Q: What does DFT-LDA give for Pb3AsPO8 [R3m] (at 4 GPa)?
A: The calculated minimum direct energy gap is 3.276 eV.

Q: What does r2SCAN meta-GGA give for HfMoO₅ [I4mm, no. 107]?
A: The calculated minimum direct energy gap is 1.347 eV.